Q: What does r²SCAN give for Ta$_5$Ga$_3$ in #140?
A: The volume is 16.6 Å³/atom.

Task: estimate the r²SCAN result for Sc$_3$Os$_2$B in #227.
Answer: formation energy -0.19 eV/atom

Task: estimate the GGA-PBE result for lithium tellurate (Li$_2$TeO$_4$) in #74.
Answer: net magnetic moment 0.00 μB/atom

Task: estimate the r²SCAN result for LiNiFeV2O8 in P-1 (element: Li).
Answer: energy above rivals once emptied of Li 46 meV per atom

Task: estimate the DD-r2SCANH with spin-orbit coupling result for ilmenite sodium niobium oxide.
Answer: excess of the least direct gap over the band gap by DD-r2SCANH 0.01 eV

Task: estimate the HSEsol result for Cs3Li3TeSe2 in Pmmn.
Answer: calculated least direct gap 3.13 eV, calculated band gap with spin-orbit coupling 2.92 eV, density 4.33 g/cm³ and energy above competing phases 12 meV/atom

Q: What does HSE give for CsAgH$_2$ in #122?
A: The calculated band gap is 3.50 eV.

Task: estimate the r2SCAN+rVV10 result for Sr$_3$Sc$_2$O$_5$I$_2$ in #139.
Answer: shear modulus 31 GPa and Young's modulus 77 GPa

Q: What does GGA-PBE give for Ba$_2$SeIBr in #11?
A: The calculated least direct gap is 3.06 eV.

Task: estimate the r2SCAN+rVV10 result for BaCrBr$_4$ in #140.
Answer: net magnetic moment 0.00 μB/atom

Q: What does r2SCAN+rVV10 give for Rb$_4$Cu$_4$Br$_8$Cl$_3$ in #65?
A: The formation energy is -1.19 eV/atom.

Task: estimate the r²SCAN result for Ba2Pt2Zn in I4/mmm.
Answer: net magnetic moment 0.00 μB/atom